Calculated properties

Formula, Symmetry, System, Method, Result
C6H12Cl6N8O2P6, No. 2, -, r2SCAN+rVV10, occupation n_2p per O atom 4.7; occupied O 2p band center relative to the valence band maximum -4.16 eV; occupation n_2p per N atom 4.3; occupied N 2p band center relative to the valence band maximum -3.24 eV; occupation n_3p per Cl atom 5.2; occupied Cl 3p band center relative to the valence band maximum -2.88 eV
Hf2ZrZn, No. 10, -, r2SCAN, D(E_F) with spin-orbit interaction 0.58 per eV per atom; cohesive energy E_c including the spin-orbit interaction 4.91 eV per atom
ScCoNiP2, No. 119, -, r2SCAN, plasma frequency ω_p 2.08 eV; Fermi-surface rms average of v_F 2.11 ×10⁵ m/s; product of electrical resistivity ρ and carrier mean free path λ 33.1 ×10⁻¹⁶ Ω m²; lowest Drude plasma frequency 1.77 eV; ħω_p (max) 2.59 eV; product of resistivity and electron mean free path along the most favourable axis 25.7 ×10⁻¹⁶ Ω m²
Sr3In2Sn4, No. 12, 119Sn Mössbauer spectroscopy, r2SCAN, site-averaged isomer shift δ_IS (CaSnO3 or SnO2 reference) 2.09 mm/s